formula; symmetry; system; functional; result
ScGa₂; P6/mmm; -; AM05; "density of states within about 0.2 eV of the Fermi energy 0.381 states/eV per atom; mean Fermi velocity ⟨vF⟩ 5.701 10⁵ m/s"
Hf₃S₂SeTe₃; R3; -3% equibiaxial strain in (0001), other strain components zero; r²SCAN+D3(BJ); "density of states within about 0.2 eV of the Fermi energy 0.215 states/eV per atom; strain energy 18.84 meV/atom; mean in-plane stress (negative in compression) -3.947 GPa"